Within PET-OMat-S (machine-learned potential), cubic Ni7 V1 in No. 225 ((001) biaxial strain, ε = +2%) is found to have an energy relative to the unstrained structure of 5.951 meV atom⁻¹ and a mean in-plane normal stress in the tension-positive convention of 4.172 GPa. Within MACE-MPA-0 (machine-learned potential), LaPtAlGe in Cmcm (+2% uniaxial strain along [010]) is found to have an energy relative to the unstrained structure of 2.107 meV atom⁻¹ and a uniaxial stress (tension positive) of 1.553 GPa. Within PBEsol, orthorhombic Pb1 S1 Se3 Zn3 in No. 25 (+0.5% strain applied along the [010] axis) is found to have an energy relative to the unstrained structure of 0.020 meV atom⁻¹ and a uniaxial stress (tension positive) of 0.102 GPa. Within MACE-MPA-0 (machine-learned potential), tetragonal C1 Si5 Sn2 in No. 82 ((001) biaxial strain, ε = +1.2%) is found to have an energy relative to the unstrained structure of 1.067 meV atom⁻¹ and a mean in-plane normal stress in the tension-positive convention of 0.693 GPa. Within PBEsol, D03 Fe3Si (-3% strain applied along the [111] axis) (remark: doubtful) is found to have an energy relative to the unstrained structure of 13.39 meV atom⁻¹. monoclinic O6 Pb2 Sn1 Zr1 in No. 6 ((001) biaxial strain, ε = -0.75%) was studied in PBEsol, where its energy relative to the unstrained structure equals 1.309 meV atom⁻¹ and its mean in-plane normal stress in the tension-positive convention equals -1.735 GPa. Within PBEsol, monoclinic C13H11Br2N2Sb in No. 8 ((001) biaxial strain, ε = +2%) is found to have an energy relative to the unstrained structure of 0.267 meV atom⁻¹ and a mean in-plane normal stress in the tension-positive convention of 0.141 GPa. monoclinic Au5 Mo1 in No. 10 ((001) biaxial strain, ε = +1.6%) was studied in SevenNet-l3i5 (machine-learned potential), where its energy relative to the unstrained structure equals 1.013 meV atom⁻¹ and its mean in-plane normal stress in the tension-positive convention equals 0.494 GPa. hexagonal Ge1 Si1 in No. 187 ((10-10) biaxial strain, ε = -1.5%) was studied in Tersoff (force field), where its energy relative to the unstrained structure equals 5.740 meV atom⁻¹ and its mean in-plane normal stress in the tension-positive convention equals -2.937 GPa. Within PET-MAD-S 1.6 (machine-learned potential), IrSn2 in Fm-3m (+1.6% biaxial strain in the (001) plane) is found to have an energy relative to the unstrained structure of 5.020 meV atom⁻¹ and a mean in-plane normal stress in the tension-positive convention of 2.338 GPa. orthorhombic Hf1 Te5 in No. 63 (ε = -4.5% along [100], all other strain components zero) was studied in rev-vdW-DF2 (remark: doubtful), where its energy relative to the unstrained structure equals 17.00 meV atom⁻¹. rhombohedral Cd5 Hg3 Se6 Te2 in No. 160 (-0.75% strain applied along the [1-100] axis) was studied in Stillinger-Weber (force field), where its energy relative to the unstrained structure equals 0.312 meV atom⁻¹ and its uniaxial stress (tension positive) equals -0.437 GPa.